DFT results

crystal	system	functional	remark	result
bulk ZnTe (F-43m) in which 3.12% of the zinc sites are occupied by copper (impurity density 5.6×10²⁰ cm⁻³)	periodic array of neutral dopants, at the undoped r2SCAN+rVV10 lattice, no spin-orbit coupling	DFT-r2SCAN	not checked against measurements	valence band maximum relative to the Fermi level 0.134 eV; energy difference between the conduction band edge and the Fermi level (Ec − EF) 1.894 eV
reaction Rh(Me-amd)(CO)2* → Rh(CH3NC(CH3)NCH2)(CO)2* + H* on Rh(111) precovered with 23.5 B per nm²	1.57 nm² cell, Me-amd: N,N'-dimethylacetamidinate	rev-vdW-DF2	this method missed its lab check on clean surfaces' barriers; the layer has a lower arrangement that the search missed; the surface itself rearranges; the search may have missed a lower arrangement of the layer	energy of the activated complex relative to the reactant in the gas phase -2.46 eV
amorphous phase of GeSe	reaction Ge-Se + CH3OH → Ge-OCH3 + H-Se of one molecule with one Ge-Se bond, at one 2.36 Å bond picked for a low transition state, with the attacked Ge bonded to 4 Se, and the leaving Se to 2 Ge at an angle of 97° to the bond	transition-state theory on r2SCAN+rVV10	not checked against measurements; a learned potential made the glass; a higher saddle may lie on the way; no tunnelling or back reaction	pre-exponential factor including the ZPE term at 25 °C (log10 of the value in s⁻¹) 14.7; log10 of the reaction rate constant k in s⁻¹ at 400 °C, starting from the molecular precursor state beside the bond 3.7; log10(r/s⁻¹) for the per-bond rate r at 400 °C and an equilibrium gas pressure of 1 bar 1.0; pre-exponential factor including the ZPE term at 400 °C (log10 of the value in s⁻¹) 13.2; log10 of the reaction rate constant k in s⁻¹ at 900 °C, starting from the molecular precursor state beside the bond 7.3; log10(r/s⁻¹) for the per-bond rate r at 900 °C and an equilibrium gas pressure of 1 bar 2.6
hydroxylated hexagonal La2O3(0001), with 10.0 OH per nm²	Cl atom (in AlClHO; bonded to Al; accepting an H bond from O) of the adsorbed product of the step O-AlCl2* + H2O → O-AlCl(OH)* + HCl (earlier: AlCl3 monomer binds at O-H and loses Cl as HCl), coverage 0.83 per nm²	PBEsol ΔSCF on r2SCAN+rVV10 geometries	not checked against measurements; one of several forms of this termination; the surface is metastable, as it has a lower form; the product may have lower forms; a little less sure, as it converged slowly	Cl 2p3/2 BE shift (reference: Cl attached to Al in AlCl3 vapor) -3.45 eV
isolated Al adatom on Al(111) with 0.25 ML of Cr substituted into the surface layer	-	transition-state theory on PBEsol	not checked against measurements; the added element's arrangement is assumed	per-path rate constant for hopping in the lowest-barrier direction at 25 °C 1.2e+07 s⁻¹; per-path rate constant for hopping in the lowest-barrier direction at 100 °C 1.2e+08 s⁻¹; per-path rate constant for hopping in the lowest-barrier direction at 250 °C 1.5e+09 s⁻¹; per-path rate constant for hopping in the lowest-barrier direction at 400 °C 6.3e+09 s⁻¹
reaction Ir(hfac)(CO)2* + H* → Ir(CO)2* + Hhfac* on Ir(211) precovered with 5.5 H per nm²	1.82 nm² cell, Hhfac: hexafluoroacetylacetone (enol), hfac: hexafluoroacetylacetonate	harmonic transition-state theory on r2SCAN+rVV10//rev-vdW-DF2	the same calculation in rev-vdW-DF2 missed its lab check on clean surfaces' barriers; may be too fast, as any rise to the separated fragments isn't counted	log₁₀(k1/s⁻¹), forward step, per site with θ = 1 for each adsorbed reactant, T = 200 °C 3.8; log₁₀(k1/s⁻¹), forward step, per site with θ = 1 for each adsorbed reactant, T = 300 °C 5.5; log₁₀(k1/s⁻¹), forward step, per site with θ = 1 for each adsorbed reactant, T = 400 °C 6.6
(0001) surface of fluorinated α-Al2O3, 10.2 F atoms/nm²	ligand transfer F* + SiHCl(CH3)2 → H* + SiFCl(CH3)2, which hands H to a top Al atom (originally bonded to 2 O and 2 F), 1.37 nm² cell	ωB97M-V//r2SCAN+rVV10	not checked against measurements; the starting site has a lower form	energy of the most stable bound configuration located relative to reactants at infinite separation -0.70 eV; reaction energy from the deepest bound state found to the separated products 0.91 eV
aqueous-phase rupture of the Ge–H bond of GeH3-H by the HF2⁻ anion, with the NH4⁺ cation	3 further explicit waters, etchant at 1 mol/L, its parts already together, direct path with no adduct	LC-ωPBE-D3(BJ)/SMD//B3LYP-D4	this method missed its lab check; ωB97M-V's barriers for Ge and SiGe are far above those from measured etch rates	Gibbs free energy of activation ΔG‡ at 25 °C for the greatest climb from the reactants or any previously reached minimum 130.9 kJ mol⁻¹; log10 k (Eyring, per bond, k in s⁻¹, 25 °C, 1 M preassociated etchant) -10.1